Computed values

amorphous In-Ga oxide (In:Ga = 3:1), O atom (of a hydroxyl; neighbours In at 2.21 Å (which has 6 O), In at 2.25 Å (6 O), In at 2.41 Å (7 O); H at 0.973 Å; 0.97 Å from the defect) at interstitial H (charge +1; as a hydroxyl; nearest metals In at 2.7 Å, In at 2.8 Å, In at 2.8 Å, Ga at 3.0 Å and In at 3.2 Å), 1 eV broadening, energy scale calibrated to ZnO's measured peak | r2SCAN with half a core hole (remark: such values missed their lab check; a learned potential made the glass; includes a lasting rearrangement of the glass) | O K-edge absorption onset at a cross section of 0.25 Mb: 533.56 eV | O K-edge XAS centroid (528–548 eV): 539.64 eV | O K-edge XANES peak energy (peak 1 of 3): 535.6 eV | energy of the 2nd of 3 maxima in the oxygen K-edge X-ray absorption spectrum: 538.1 eV | oxygen K-edge NEXAFS peak position (3rd peak out of 3): 539.8 eV
gaseous TiCl(OMe)2⁻, triplet, anion of: chlorodimethoxotitanium | r2SCAN-D4//ωB97X-D3(BJ) (remark: the singlet is spin-contaminated, so the true gap may differ much; a ground state's spin is unsure) | singlet energy relative to the triplet (without ZPE): 0.03 eV
BF/Ir(111) adsorption system | rev-vdW-DF2 | nearest-neighbour B_ads–Ir_surf distance: 2.13 Å | adsorbate B–F bond length: 1.32 Å
V_O near the a-HfO2/a-InGaZnO4 interface, 1.5 Å into the amorphous HfO2 from interface 2, total charge 0, reaction: the O vacancy + H2 → 2 H on its cations | HISS (remark: one path at one site in one model; the reactants have a lower arrangement; not checked against measurements) | relative energy of the initial state (zero: separated neutral site and H2 gas molecule): 0.75 eV
diamond cubic silicon, substitutional Tl (Tl_Si), spin magnetic moments of 1 and 0 μB in charge states 0 and -1, respectively | HISS (remark: from an extrapolated curve; such barriers missed their lab check, and real ones can be far lower) | non-radiative electron-capture barrier by Marcus theory, starting from charge state 0: 1.30 eV | classical hole capture barrier at charge -1 from the configuration coordinate diagram: 0.05 eV | Eb (Marcus), hole capture, q = -1: 0.02 eV
amorphous SiO2 surface with 4.1 OH groups per nm², band of the Hf-N stretch of N bonded to two C and Hf (mixed with the skeletal bend at N bonded to two C and Hf; one mode per cell) at the reacting site after the step O-H* + O-Hf(C5H5)(NMe2)2* → (O)2Hf(C5H5)(NMe2)* + HNMe2 (earlier: HfCp(NMe2)3 binds at O-H and loses NMe2 as HNMe2), simulation cell of 1.5 nm² | rev-vdW-DF2 (remark: not checked against measurements; one small patch, and a learned potential made the glass; the product may have lower forms; less sure, as it couples to atoms that were held) | IIR per cell (E ⊥ surface): 1.6 km/mol
AlN(0001) with 75% of the surface Al atoms bearing NH2 and 25% bearing NH3, reaction N-H* + Mo(C6H6)2 → N-Mo(C6H6)(C6H6·H)*, supercell area of 1.00 nm² | r2SCAN+rVV10 (remark: this method missed its lab check on barriers; a lower path may exist; the polar slab has an unscreened field) | activation energy Ea referenced to the adsorbed state: 3.54 eV
bare W(110) surface, reaction [CH3O3S]* + HfCl4 → Cl* + [CH3O3S]HfCl3* at a full inhibitor layer of methanesulfonic acid (bound by MeSO3H → CH3SO3* + ½ H2; 6.1 per nm²), supercell area of 1.48 nm² | r2SCAN+rVV10 | transition-state Bader charge of the reacting W atom: 0.28 e | transition-state Bader charge of the reacting O atom: -1.36 e | transition-state Bader charge of the reacting Hf atom: 2.49 e | transition-state Bader charge of the reacting Cl atom: -0.68 e
charge-compensated Y-doped tetragonal Hf0.5Zr0.5O2 (P42/nmc) with Y on 6.25% of cation sites and vacancies on 1.56% of O sites, epitaxial constraint: polar phase (001), biaxial strain +2%, orientation of lowest energy for this phase, 1 SQS, Hf15Zr15Y2O63 | r2SCAN+rVV10 (remark: the tetragonal cell is distorted, and is tetragonal only on average) | mean Bader charge on Y atoms: 2.25 e | mean Bader charge on Hf atoms: 2.71 e | mean Bader charge on Zr atoms: 2.68 e | mean Bader charge on O atoms: -1.36 e
the reaction Al(acac)(CH3)* → Al(acac)* + CH3* on Mo(321), acac: acetylacetonate | r2SCAN+rVV10//rev-vdW-DF2 (remark: the same calculation in rev-vdW-DF2 missed its lab check) | activation barrier relative to the adsorbed reactant: 0.18 eV
free-standing HfO2 slab (parent phase: tetragonal P42/nmc, orientation: (110), cation layers: 8), Miller indices referred to a 3.6 × 3.6 × 5.2 Å cell, clean surface | PBEsol on r2SCAN+rVV10 geometries (remark: not checked against measurements) | parent bulk phase energy with the monoclinic (P21/c) bulk set to zero: 134.8 meV per cation
tetragonal ZrGeSb (P4/nmm), r²SCAN geometry | GGA-PBEsol | (ρ₀λ)_a, constant mean free path: 13.8 ×10⁻¹⁶ Ω m² | product of bulk resistivity and electron mean free path for current along c, with constant mean free path: 58.9 ×10⁻¹⁶ Ω m² | resistivity-mean free path product ρλ in the constant-λ approximation (from the orientationally averaged conductivity): 18.5 ×10⁻¹⁶ Ω m²